Simulation summary

β-Ga<sub>2</sub>O<sub>3</sub> (C2/m) with 8.33% V occupancy of the Ga sublattice (N_V = 3.2×10²¹ cm⁻³), periodic array of neutral dopants, site beside 6 O, at the undoped r2SCAN lattice, no spin-orbit coupling / LAK on r2SCAN geometries (remark: not checked against measurements) / share of the conduction band edge on V 5.7 % / spin splitting of the conduction band edge (minority minus majority) 0.034 eV
superlattice of alternating (111) layers of perovskite BaTiO<sub>3</sub> and CaTiO<sub>3</sub>, 2 and 2 cation planes in turn, stress-free, space group R3, pseudocubic axes a ≤ b ≤ c / LDA (remark: not checked against measurements; the cell is polar, so this may be a frozen ferroelectric's response) / ionic polarization from formal charges 23.6 μC/cm²
(0001)-oriented β-Si<sub>3</sub>N<sub>4</sub> with 6.0 NH<sub>2</sub> and 6.0 NH surface species per nm², band of the scissor of NH2 bonded to Hf (mixed with the scissor of NH2 bonded to Hf and Si; scissor of NH2 bonded to Si; 2 modes per cell) at the reacting site before the step N-HfCl(NH2)2* + NH3 → N-Hf(NH2)3* + HCl (earlier: HfCl4 binds at N-H and loses Cl as HCl, then NH3 replaces the grafted group's Cl with NH2, releasing HCl (twice)), 1.5 nm² cell / r2SCAN+rVV10 / share of the named motion in the band 57 %
a parallel bilayer of CdCl2 on SnSe2 midway between AbC AbC and AbC BcA stacking, sites lettered from the bottom, anions in capitals, strained to a common lattice / rev-vdW-DF2 (remark: not checked against measurements) / electrostatic potential step (vacuum above minus below) 63.2 mV
amorphous La2Hf2O7, reaction La-O + HF → La-F + H-O of one molecule with one La-O bond, at one 2.58 Å bond picked as typical, with the attacked La bonded to 9 O, and the leaving O to 2 Hf and 2 La at angles of 92°, 98° and 140° to the bond / PBE0-D3(BJ) on r2SCAN+rVV10 geometries (remark: a learned potential made the glass; the molecule falls apart with no barrier; the attacked bond doesn't fully break) / calculated gap of the cell at Γ (in the product) 5.89 eV
B1 MgO, N<sub>O</sub>, net spin 1 μB at charge 0 and 0 μB at charge -1 / HSE06 (remark: such values missed their lab check) / relaxation energy (charge 0, from the geometry of charge -1) 1.26 eV / Huang Rhys factor (charge 0, from the geometry of charge -1) 18 / effective phonon energy (charge 0, along the 0/-1 configuration coordinate) 62 meV / relaxation energy (charge -1, from the geometry of charge 0) 1.31 eV / Huang Rhys factor (charge -1, from the geometry of charge 0) 18 / effective phonon energy (charge -1, along the 0/-1 configuration coordinate) 65 meV
WC (space group P-6m2, no. 187), random substitution of carbon by fluorine, 11.8 per 100 lattice sites, or 24% of the C sites / r2SCAN on PBEsol geometries (remark: many defects may have changed form on relaxing) / density of states at the Fermi level 0.30 states/(eV atom)
a-InGaZnO<sub>4</sub> (cooling rate 3 K/ps), In atom (bonded to 6 O; 2.83 Å from the defect) at interstitial H (charge -1; as H on metal; nearest metals Ga at 1.8 Å, In at 1.9 Å, Ga at 2.6 Å, In at 2.8 Å and Zn at 3.5 Å) / r2SCAN (remark: not checked against measurements; a learned potential made the glass; usually not the lowest form at this charge; includes a lasting rearrangement of the glass; without the cell's charged background, about 0.2 eV higher per unit of positive charge; with the core hole its sign may differ) / initial-state In 1s binding-energy shift (relative to its element's mean in the defect-free film) 0.49 eV / initial-state In 1s binding-energy shift (relative to the same atom without the defect) 0.16 eV